Q: What does harmonic transition-state theory on r2SCAN+rVV10//rev-vdW-DF2 give for the TiSi$_2$(131) surface step SiBrI(ad) → SiBr(ad) + I(ad) (Strukturbericht C54, Si/Ti-terminated, cell edges a < b < c) (remark: the same calculation in rev-vdW-DF2 missed its lab check on barriers; a bond is so stretched that an adsorbate may be little more than its pieces; a lower path, on which other bonds change too, may exist; the barrier may be far too high, as the path may not begin at the reactant's lowest pose; the path may not begin at the reactant's pose)?
A: The log10 of the forward rate constant in s⁻¹ (200 °C) is -1.1, the log10 of the forward rate constant in s⁻¹ (300 °C) is 1.4 and the log10 of the forward rate constant in s⁻¹ (400 °C) is 3.1.

Q: What does harmonic transition-state theory on rev-vdW-DF2 give for the reaction cyclo[CH(Si)CHCHCHCH]* → (Cp)* + Si* on Ni-terminated δ-Ni2Si(100) (axes b < a < c) (remark: this method missed its lab check on barriers)?
A: The log10 of the forward rate constant in s⁻¹ (200 °C) is 6.6, the log10 of the forward rate constant in s⁻¹ (300 °C) is 7.9 and the log10 of the forward rate constant in s⁻¹ (400 °C) is 8.7.